Calculated properties

r²SCAN run on monoclinic ordered PdGe0.5Si0.5 in No. 4 finished: avg. NN distance at the Pd site (13 neighbors) = 2.911 Å